O vacancy near an interface of the HfO2/SiO2/Si(110) stack, Si-coordinated site (CN = 2) in a-SiO2, d = 1.9 Å from interface 1, upper Si(110) face in contact with SiO2; r²SCAN (remark: one site in one model; one charge is only metastable; a nearby site is lower; a lower state of another sort isn't counted; the same calculation in HSE06 missed its lab check); transition level above valence band of Si (+1/0) -0.95 eV
H interstitial close to the Si(110)/SiO2 interface, on the a-SiO2 side, 1.3 Å from interface 1, bonds to Si: 2 at charge +1, 1 at charge -1; r²SCAN (remark: one site in one model; a metastable level in HSE06; its rebonding leaves an atom further out short of a bond; the same calculation in HSE06 missed its lab check); transition level above valence band of Si (0/-1) 0.41 eV